Simulation summary

| Formula | Case | Theory | Remark | Result |
|---|---|---|---|---|
| the transition state of the gas-phase reaction HF + Si(CH3)(OSiH3)3 → CH4 + SiF(OSiH3)3 | singlet path; second reactant: a molecular model of a methyl; surface modeled: a low-k organosilicate | ωB97X-D3(BJ) | - | absolute value of the imaginary frequency 768 cm^-1; H–Si bond length (additional bond between the reactants) 1.80 angstrom; H–Si Mayer BO (additional inter-reactant bond) 0.17; Hirshfeld charge of the first reactant fragment -0.09 e |
| the transition state of the gas-phase reaction Si(CH3)2(N(CH3)2)2 + Si(OH)(OSiH3)3 → Si(CH3)2(N(CH3)2)(OSi(OSiH3)3) + HN(CH3)2 | singlet path; second reactant: a molecular model of a lone silanol; surface modeled: silica | ωB97X-D3(BJ) | - | absolute value of the imaginary frequency 88 cm^-1; Hirshfeld charge of the first reactant fragment 0.40 e |
| transition state of the gas-phase reaction MoH2Cp2 + Si(NH2)4 → MoH2(NHSi(NH2)3)Cp + CpH | singlet path; second reactant: a molecular model of an amino group; surface modeled: silicon nitride | ωB97X-D3(BJ) | another of the model's groups binds in the highest saddle, which may lie too low | absolute value of the imaginary frequency 1217 cm^-1; Mo–N bond length (additional bond between the reactants) 2.30 angstrom; Mo–N Mayer BO (additional inter-reactant bond) 0.41; Hirshfeld charge of the first reactant fragment -0.09 e |
| transition state of the gas-phase insertion TiCpCl3 + SiCl2 → Ti(SiCl3)CpCl2 | singlet pathway | ωB97X-D3(BJ) | - | absolute value of the imaginary frequency 87 cm^-1; Hirshfeld charge of the first reactant fragment 0.18 e |
| transition state for the gas-phase protolysis reaction SiH<sub>2</sub>Cl<sub>2</sub> + HCOOH → SiHCl<sub>2</sub>OCHO + H<sub>2</sub> | singlet pathway | ωB97X-D3(BJ) | - | absolute value of the imaginary frequency 924 cm^-1; Si–H bond length (additional bond between the reactants) 2.26 angstrom; Si–H Mayer BO (additional inter-reactant bond) 0.14; Hirshfeld charge of the first reactant fragment -0.15 e |
| the transition state of the gas-phase reaction HfCp2Cl2 + Si(OH)2(OSiH3)2 → Hf(OSi(OH)(OSiH3)2)CpCl2 + CpH | singlet path; second reactant: a molecular model of a geminal silanol; surface modeled: silica | ωB97X-D3(BJ) | - | absolute value of the imaginary frequency 1241 cm^-1; Hirshfeld charge of the first reactant fragment 0.15 e |
| transition state for SiCl(CH<sub>3</sub>)<sub>3</sub> + Si(NH<sub>2</sub>)(OSiH<sub>3</sub>)<sub>3</sub> → Si(CH<sub>3</sub>)<sub>3</sub>(NH<sub>2</sub>) + SiCl(OSiH<sub>3</sub>)<sub>3</sub> in the gas phase | singlet path, step 1 of 2; second reactant: a molecular model of an amino group on oxide; surface modeled: silicon oxynitride | ωB97X-D3(BJ) | - | absolute value of the imaginary frequency 90 cm^-1; Hirshfeld charge of the first reactant fragment -0.15 e |
| saddle point for the gas-phase SiH<sub>2</sub>Cl<sub>2</sub> + AlI<sub>3</sub> → SiH<sub>2</sub>ClI + AlClI<sub>2</sub> ligand-exchange reaction | singlet pathway | ωB97X-D3(BJ) | - | absolute value of the imaginary frequency 144 cm^-1; Hirshfeld charge of the first reactant fragment 0.05 e |
| the transition state of the gas-phase protolysis NbCl5 + CH3CH(CH3)OH → Nb(CH3CH(CH3)O)Cl4 + HCl | singlet path | ωB97X-D3(BJ) | - | absolute value of the imaginary frequency 787 cm^-1; Hirshfeld charge of the first reactant fragment -0.05 e |
| RhCl(PF₃)₂ + Si₂H₆ → Rh(SiH₃)(PF₃)₂ + SiH₃Cl silylation transition state in the gas phase | singlet path, step 2 of 2 | ωB97X-D3(BJ) | - | absolute value of the imaginary frequency 140 cm^-1; Rh–Si bond length (additional bond between the reactants) 2.62 angstrom; Rh–Si Mayer BO (additional inter-reactant bond) 0.43; P–Si bond length (additional bond between the reactants) 2.97 angstrom; P–Si Mayer BO (additional inter-reactant bond) 0.18; Hirshfeld charge of the first reactant fragment 0.05 e |
| transition state for gas-phase oxidative addition of H<sub>2</sub>O to RhCl(CO) to give RhH(OH)Cl(CO) | reaction in the triplet state | ωB97X-D3(BJ) | - | absolute value of the imaginary frequency 955 cm^-1; Hirshfeld charge of the first reactant fragment 0.13 e; summed atomic spin populations Σρ_spin of the reactant 1 fragment 1.80 |
| transition state of the gas-phase reaction Mo(MeCp)(CO)(NO) + Si(NH2)4 → MoH(NHSi(NH2)3)(MeCp)(CO)(NO) | singlet path; second reactant: a molecular model of an amino group; surface modeled: silicon nitride | ωB97X-D3(BJ) | - | absolute value of the imaginary frequency 1154 cm^-1; C–H bond length (additional bond between the reactants) 1.70 angstrom; C–H Mayer BO (additional inter-reactant bond) 0.23; Hirshfeld charge of the first reactant fragment 0.14 e |
| transition state for HF + SiH(NH<sub>2</sub>)<sub>3</sub> → H<sub>2</sub> + SiF(NH<sub>2</sub>)<sub>3</sub> in the gas phase | singlet path; second reactant: a molecular model of a hydride on nitride; surface modeled: silicon nitride | ωB97X-D3(BJ) | - | absolute value of the imaginary frequency 880 cm^-1; H–Si bond length (additional bond between the reactants) 1.81 angstrom; H–Si Mayer BO (additional inter-reactant bond) 0.17; Hirshfeld charge of the first reactant fragment -0.12 e |
| transition state of the gas-phase abstraction Ir(EtCp)(chd) + H → Ir(cyclo[C(CH2CH2)CHCHCHCH])(chd) + H2 | doublet path; chd: 1,3-cyclohexadiene | ωB97X-D3(BJ) | - | absolute value of the imaginary frequency 1346 cm^-1; Hirshfeld charge of the first reactant fragment 0.04 e; summed atomic spin populations Σρ_spin of the reactant 1 fragment 0.62 |
| transition state of the gas-phase oxidative addition Ru(Me-amd)2(CO) + HCl → RuH(Me-amd)2Cl(CO) | singlet path, step 1 of 2; Me-amd: N,N'-dimethylacetamidinate | ωB97X-D3(BJ) | - | absolute value of the imaginary frequency 473 cm^-1; Hirshfeld charge of the first reactant fragment -0.11 e |
| the transition state of the gas-phase oxidative addition Ru(C2H5)Cp(CO) + H2O → RuH(C2H5)Cp(OH)(CO) | singlet path | ωB97X-D3(BJ) | - | absolute value of the imaginary frequency 957 cm^-1; Hirshfeld charge of the first reactant fragment 0.19 e |